DFT results

[HSE06] bismuth oxytelluride (#139), sulfur at the tellurium position, substitution level 1/5 (remark: doubtful: it includes the strain energy of another functional's geometry): substitution energy = -0.16 eV
[PBEsol] D022 VPd₃, silver at the palladium position (site 1 of 2), substitution level 1/24 (remark: doubtful): substitution energy = 0.58 eV
[r2SCAN] Y₃IrRhPtZn₃ (#143), palladium at the rhodium position, substitution level 1/6: substitution energy = -0.15 eV
[r2SCAN] Ag₅Al₇ (#10), silicon at the aluminum position (next to 7 Ag and 5 Al), substitution level 1/14: substitution energy = 0.75 eV
[rVV10] ZrGeSSe₃ (#36), tantalum at the zirconium position, substitution level 1/6 (remark: doubtful): substitution energy = 2.31 eV
[MACE-MPA-0 (machine-learned potential)] ZrPd₂Cu (#59), hafnium at the zirconium position, substitution level 1/8: substitution energy = -0.13 eV
[PBEsol] Hf3S4Se2, Y substituting for Hf in a sheet, 1 in 12 (remark: doubtful): substitution energy = 0.08 eV
[MACE-MPA-0 (machine-learned potential)] alpha-germanium monotelluride, vanadium at the germanium position, substitution level 1/16: substitution energy = 0.51 eV